First-principles data

At the rev-vdW-DF2 level, Mo(CO)2(NO)* on Mo(110) (remark: some starts fell apart, so it may be short-lived) shows a shortest adsorbate-surface Mo-Mo bond length of 2.58 Å, a minimum adsorbate–surface C–Mo distance of 2.05 Å, a minimum adsorbate–surface O–Mo distance of 2.09 Å, a minimum adsorbate–surface N–Mo distance of 2.01 Å, a maximum Mo–C bond distance in the adsorbate of 2.39 Å and a maximum C–O bond distance in the adsorbate of 1.31 Å.